{"formula": "bare Cu(111) surface", "case": "one impact of a neutral 50 eV Ar atom, at normal incidence, aiming point 0.1 Å from the highest Cu atom, line of incidence 0.10 Å from surface Cu and 1.36 Å from Cu at a depth of 2.1 Å, substrate at 0 K, depths relative to the highest substrate atom, positive into the substrate", "xc": "r2SCAN molecular dynamics", "remark": "one trajectory, not a mean", "potential energy gain after 0.8 fs [eV]": -0.03, "potential energy gain after 5 fs [eV]": -0.02, "potential energy gain after 9.2 fs [eV]": 0.15, "potential energy gain after 13.4 fs [eV]": 1.35, "potential energy gain after 17.8 fs [eV]": 14.72, "potential energy gain after 20.9 fs [eV]": 31.80}
{"formula": "bare Si0.5Ge0.5(100), with buckled dimers (p(2×2))", "case": "recoil ejection of Si from the surface, kick 25° from the outward normal at a random open azimuth to the Si atom, which has 3 Si-Ge bonds to the surface and lies 0.88 Å below the highest atom, 1.22 nm² cell at 0 K, one trajectory after a recoil of 6.818 eV", "xc": "r2SCAN molecular dynamics", "potential energy gain after 93.01 fs [eV]": 5.59, "potential energy gain after 118.68 fs [eV]": 5.63}
{"formula": "single MoS2 sheet", "case": "one impact of a neutral 35 eV Ar atom, normal incidence, aimed 0.1 Å from the center of the widest gap in the top layer, impact parameters 1.73 and 1.87 Å to two top-layer S atoms, slab temperature 0 K, depth measured from the topmost host atom (negative above it)", "xc": "r2SCAN molecular dynamics", "remark": "one trajectory, not a mean", "potential energy gain after 37.4 fs [eV]": 20.24, "potential energy gain after 70.7 fs [eV]": 23.75, "potential energy gain after 159.7 fs [eV]": 25.62, "potential energy gain after 198 fs [eV]": 14.77, "potential energy gain after 217.9 fs [eV]": 14.53, "potential energy gain after 259.9 fs [eV]": 14.28}
{"formula": "bare monoclinic HfO2(-111)", "case": "one impact of a neutral 50 eV Ar atom, incident along the normal, on a line that passes 0.80 Å from O 1.2 Å below the top and 1.59 Å from Hf 1.2 Å below the top, slab at 0 K, depths below the host's highest atom, negative above it", "xc": "r2SCAN molecular dynamics", "remark": "one trajectory, not a mean", "potential energy gain after 0.8 fs [eV]": -0.03, "potential energy gain after 5 fs [eV]": -0.05, "potential energy gain after 9.2 fs [eV]": 0.11, "potential energy gain after 13.4 fs [eV]": 1.40, "potential energy gain after 17.7 fs [eV]": 7.69, "potential energy gain after 22.7 fs [eV]": 19.45}
{"formula": "bare (100) face of Si with tilted dimers in p(2×2) periodicity", "case": "one impact of a neutral 25 eV Ar atom, incident along the normal, aimed at a point 0.1 Å from the middle of the widest gap between the top atoms, on a line that passes 2.00 Å from Si 1.4 Å below the top and 0.10 Å from Si 2.7 Å below the top, slab at 0 K, depths below the host's highest atom, negative above it", "xc": "r2SCAN molecular dynamics", "remark": "one trajectory, not a mean", "potential energy gain after 1.2 fs [eV]": -0.02, "potential energy gain after 7.1 fs [eV]": 0.05, "potential energy gain after 13 fs [eV]": 0.38, "potential energy gain after 19 fs [eV]": 1.55, "potential energy gain after 25.3 fs [eV]": 5.00, "potential energy gain after 32.4 fs [eV]": 10.97}
{"formula": "(0001)-oriented graphite", "case": "one impact of a neutral 5 eV Ar atom, impact at 60° to the surface normal on a slab at 0 K, incoming line at perpendicular distances of 1.79 and 1.37 Å from two uppermost C atoms, depth positive below the highest host atom and negative above", "xc": "r2SCAN molecular dynamics", "remark": "the total energy wasn't well conserved; one trajectory, not a mean", "potential energy gain after 72.8 fs [eV]": 0.97, "potential energy gain after 88.4 fs [eV]": 0.89, "potential energy gain after 119.6 fs [eV]": 0.66, "potential energy gain after 135.2 fs [eV]": 0.60, "potential energy gain after 150.7 fs [eV]": 0.64, "potential energy gain after 181.9 fs [eV]": 0.27}
{"formula": "α-cristobalite SiO2(101) with 4.9 Si-CH3 per nm²", "case": "recoil ejection of CH3 from the surface, one run with CH3 recoiling as a unit at an initial 4.817 eV along the outward normal, bound to the surface by 1 C–Si bond, its C starting 0.70 Å below the uppermost atom, 1.63 nm² supercell at 0 K", "xc": "r2SCAN molecular dynamics", "potential energy gain after 6.97 fs [eV]": 1.24, "potential energy gain after 16.66 fs [eV]": 2.82, "potential energy gain after 28.66 fs [eV]": 3.77, "potential energy gain after 48.16 fs [eV]": 4.20}
{"formula": "bare W(110) surface", "case": "one impact of a neutral 5 eV F atom, at normal incidence, aiming point 0.1 Å from the highest W atom, line of incidence 0.10 Å from surface W and 1.48 Å from W at a depth of 2.1 Å, substrate at 0 K, depths relative to the highest substrate atom, positive into the substrate", "xc": "r2SCAN molecular dynamics", "remark": "the total energy wasn't well conserved; one trajectory, not a mean", "potential energy gain after 1.1 fs [eV]": -1.88, "potential energy gain after 8.3 fs [eV]": -3.33, "potential energy gain after 14.9 fs [eV]": -4.39, "potential energy gain after 21.4 fs [eV]": 4.68, "potential energy gain after 26.1 fs [eV]": -2.83, "potential energy gain after 33.5 fs [eV]": -3.43}
{"formula": "bare wurtzite ZnO(10-10)", "case": "recoil ejection of O from the surface, kick along the outward normal to the O atom, which has 3 O-Zn bonds to the surface and is outermost, 1.34 nm² cell at 0 K, one trajectory after a recoil of 7.07 eV", "xc": "r2SCAN molecular dynamics", "potential energy gain after 82.11 fs [eV]": 6.04}
{"formula": "initially adsorbate-free TiN(100) slab with F added at an areal density of 11.2 nm⁻²", "case": "recoil ejection of F from the surface, 6.43 eV primary knock-on atom F in the topmost position, 1 F–Ti bond to the slab, directed along the normal toward vacuum, 0.71 nm² cell, 0 K, one simulation", "xc": "r2SCAN molecular dynamics", "potential energy gain after 7.01 fs [eV]": 1.71, "potential energy gain after 15.71 fs [eV]": 3.51, "potential energy gain after 25.03 fs [eV]": 4.56, "potential energy gain after 39.22 fs [eV]": 5.22, "potential energy gain after 55.82 fs [eV]": 5.48}
{"formula": "bare Pt(111) surface", "case": "one impact of a neutral 6.8 eV Xe atom, impact at 30° to the surface normal on a slab at 0 K, incoming line at perpendicular distances of 1.18 and 1.58 Å from two uppermost Pt atoms, depth positive below the highest host atom and negative above", "xc": "r2SCAN molecular dynamics", "remark": "one trajectory, not a mean", "potential energy gain after 123.2 fs [eV]": 2.24, "potential energy gain after 159.2 fs [eV]": 2.28, "potential energy gain after 195.2 fs [eV]": 2.61, "potential energy gain after 225.2 fs [eV]": 2.37, "potential energy gain after 291.2 fs [eV]": 1.97, "potential energy gain after 327.2 fs [eV]": 1.40}
{"formula": "pristine MgO(100)", "case": "recoil ejection of Mg from the surface, Mg atom 0.04 Å below the topmost atom, with 5 Mg-O bonds to the surface, 12.64 eV recoil along the outward surface normal, 1.41 nm² cell, 0 K, single trajectory", "xc": "r2SCAN molecular dynamics", "potential energy gain after 5.45 fs [eV]": 0.93, "potential energy gain after 11.26 fs [eV]": 2.93, "potential energy gain after 16.7 fs [eV]": 4.93, "potential energy gain after 24.54 fs [eV]": 7.33, "potential energy gain after 34.73 fs [eV]": 9.25, "potential energy gain after 45.5 fs [eV]": 10.25}
{"formula": "rearranged form of amorphous Si3N4 with F and NH", "case": "one impact of a neutral 50 eV Ar atom, incident along the normal, on a line that passes 1.77 Å from H 0.7 Å above the top and 1.30 Å from N at the top, slab at 0 K, depths below the host's highest atom, negative above it", "xc": "r2SCAN molecular dynamics", "remark": "the total energy wasn't well conserved; one trajectory, not a mean; a learned potential made the glass", "potential energy gain after 0.8 fs [eV]": 0.00, "potential energy gain after 5 fs [eV]": 0.17, "potential energy gain after 9.2 fs [eV]": 1.35, "potential energy gain after 13.5 fs [eV]": 5.69, "potential energy gain after 18.2 fs [eV]": 11.57, "potential energy gain after 23.7 fs [eV]": 20.50}
{"formula": "bare Mo(110) surface", "case": "one impact of a neutral 15 eV Ar atom, projectile launched perpendicular to the surface, aimed to miss top-layer molybdenum by 0.87 Å and molybdenum 2.1 Å deep by 0.84 Å, 0 K substrate, depths taken from the highest host atom, negative above it", "xc": "r2SCAN molecular dynamics", "remark": "one trajectory, not a mean", "potential energy gain after 166.5 fs [eV]": 4.69, "potential energy gain after 292.5 fs [eV]": 3.69}
{"formula": "GaN(0001), with three Cl for every four top Ga atoms", "case": "one impact of a neutral 25 eV Ne atom, incidence along the surface normal, impact parameter 1.42 Å with respect to Cl at height 1.8 Å and 0.16 Å with respect to Ga at depth 0.1 Å, surface temperature 0 K, depth counted downward from the top host atom", "xc": "r2SCAN molecular dynamics", "remark": "one trajectory, not a mean", "potential energy gain after 0.8 fs [eV]": -0.01, "potential energy gain after 5 fs [eV]": 0.10, "potential energy gain after 9.3 fs [eV]": 0.99, "potential energy gain after 13.7 fs [eV]": 4.07, "potential energy gain after 18.5 fs [eV]": 5.46, "potential energy gain after 23.5 fs [eV]": 3.87}
{"formula": "bare Ru(0001) surface", "case": "recoil ejection of Ru from the surface, outward impulse perpendicular to the surface on the uppermost Ru atom with 9 Ru–Ru bonds to the slab, recoil energy 8.643 eV, 0 K cell of area 0.76 nm², single simulation", "xc": "r2SCAN molecular dynamics", "potential energy gain after 14.32 fs [eV]": 1.03, "potential energy gain after 26.45 fs [eV]": 2.02, "potential energy gain after 42.33 fs [eV]": 3.34, "potential energy gain after 60.51 fs [eV]": 4.81, "potential energy gain after 78.39 fs [eV]": 5.94, "potential energy gain after 104.54 fs [eV]": 6.88}